DFT results

ωB97M-V/SMD//B3LYP-D4 with no outer waters predicts that aqueous [CeF3(H2O)5]⁺ (dodecahedral, singlet) has a minimum Ce–F Wiberg bond order of 0.93, a maximum Ce–F Wiberg bond index of 0.94, a minimum Ce–water Wiberg bond order of 0.31 and a WBI_max(Ce–OH₂) of 0.33.

ωB97M-V/SMD//B3LYP-D4 with no outer waters gives aqueous [CeF4(H2O)2]⁻ (distorted octahedral, doublet) a minimum Ce–F Wiberg bond order of 0.55, a maximum Ce–F Wiberg bond index of 0.66, a minimum Ce–water Wiberg bond order of 0.17 and a WBI_max(Ce–OH₂) of 0.19.